DFT results

1. orthorhombic HfIn2O5 (space group Pnma, no. 62): r²SCAN + SOC valence-band spin-splitting energy 0.00 meV, spin-splitting coefficient αVB 0.00 eV Å, conduction band spin-splitting energy 0.00 meV, spin-splitting coefficient α for conduction electrons 0.00 eV Å
2. orthorhombic HfAg2K2S4 (space group C222, no. 21): r²SCAN+rVV10 electron effective mass m* 0.42 m₀
3. monoclinic MnCe2Li3S6 (space group C2/m, no. 12): r²SCAN net magnetization 0.5 μ_B/atom
4. monoclinic IrBa4I2Br (space group P2/m, no. 10): r²SCAN+rVV10 ⟨q_Bader⟩(Ba) 1.19 e, ⟨q_Bader⟩(Ir) -2.13 e, ⟨q_Bader⟩(I) -0.87 e, ⟨q_Bader⟩(Br) -0.88 e
5. monoclinic Dy4O7BCl (space group P21/c, no. 14): r²SCAN Cl 3p orbital occupancy per atom 5.5, band center ε_3p − E_VBM of occupied Cl states -2.06 eV
6. tetragonal Ga2FeMn (space group P4/mmm, no. 123): r²SCAN average volume per atom 13 Å3/atom
7. orthorhombic VMnFrF6 (space group Imma, no. 74): r²SCAN+U shortest V–F bond length 1.92 Å, shortest Mn–F bond length 2.07 Å, shortest Fr–F bond length 3.16 Å
8. monoclinic CuPd3Sb (space group P21/m, no. 11), 121Sb Mössbauer resonance: r²SCAN Sb isomer shift relative to InSb 1.39 mm/s, Mössbauer quadrupole coupling of antimony -4.90 mm/s, Vzz at the Sb nucleus 11.2 ×10²¹ V/m², asymmetry parameter η of the Sb EFG tensor 0.13
9. tetragonal Au2PdMg3 (space group P4/mmm, no. 123): r²SCAN average volume per atom 17 Å3/atom
10. monoclinic MoTmSr2O6 (space group C2/m, no. 12): r²SCAN+U electron effective mass at 4° from the normal to the bc plane 0.75 m₀, me* at 4° from c 1.4 m₀, electron effective mass along b 1.4 m₀
11. Li2Cd2TeO6 (space group C2/m): r²SCAN ⟨q_Bader⟩(Li) 0.91 e, ⟨q_Bader⟩(Cd) 1.31 e, ⟨q_Bader⟩(Te) 3.33 e, ⟨q_Bader⟩(O) -1.29 e
12. tetragonal InCu4La2Ge3 (space group P-4m2, no. 115): r²SCAN real permittivity ε′ at 633 nm 2.7, Im(ε) at 633 nm 19